First-principles data

IrY2Ge(100) surface (space group P2_1/m, #11), 10.7 Å thick | r2SCAN | workfunction 3.59 eV
NiTaSi(11-20) surface (space group R-3m, #166), 7.7 Å thick | r2SCAN | workfunction 4.40 eV
Zn3Mo(0001) surface (space group P6_3/mmc, #194), 6.6 Å thick | SG4 | workfunction 4.35 eV
Ga4ZnMn5(101) surface (space group P4/mmm, #123), 7.9 Å thick | LDA | workfunction 4.32 eV
TaCs2I6(111) surface (space group Fm-3m, #225), 6.6 Å thick | PBEsol | workfunction 3.86 eV
PbS (lead sulphide) (space group P6_3/mmc, #194), (11-20) slab, 10.2 Å thick | revTPSS | workfunction 4.18 eV; vs expt.: PbS (Fm-3m): work function 4.8 eV
MgZnGa (space group P-6m2), (11-20) surface, 8.7 Å film | r2SCAN | workfunction 4.30 eV
Nb2Zr3N5(100) surface (space group C2/m, #12), 13.8 Å thick | HSE12 | workfunction 4.74 eV
Ta8Pt (space group I4/mmm), (100) surface, 9.6 Å film | r2SCAN | workfunction 3.88 eV
Rh2Sc3(0001) surface (space group P-3m1, #164), 5.5 Å thick | OFR2 | workfunction 2.77 eV
W2Ta3C5(010) surface (space group Immm, #71), 6.6 Å thick | r2SCAN | workfunction 3.68 eV
Ni2Co7Ir(100) surface (space group C2/m, #12), 6.2 Å thick | PBEsol+SOC | workfunction 4.56 eV